With HSE06+D3(BJ), we obtain for F at an O vacancy near the interface of amorphous Al₂O₃ with SnO(001) (d_int = 1.1 Å (in a-Al₂O₃, from interface #1)) (remark: one site in one model; shallow levels aren't counted) a charge state stable throughout the band gap of SnO of 1 e.